Simulation summary

* SnF(OH)4(H2O)⁻ (aq), octahedral, S = 0: ωB97M-V/SMD//B3LYP-D4 with no outer waters Wiberg bond order of the Sn–F bond 0.42, smallest Sn–O(hydroxide) Wiberg bond index (WBI) 0.55, largest Sn–hydroxide Wiberg bond order 0.58, Wiberg bond index between tin and the aqua ligand 0.22